Pt₂Rh₄Sc₂B [I4/mmm, #139], C_{B}, 1 in 4 by PBEsol -> electronic DOS in a window of about ±0.4 eV centered on the Fermi energy 0.610 states/eV per atom
SnAgAu₂ [P4/mmm, #123], Cd_{Ag}, 1 in 8 by TM -> electronic DOS in a window of about ±0.4 eV centered on the Fermi energy 0.301 states/eV per atom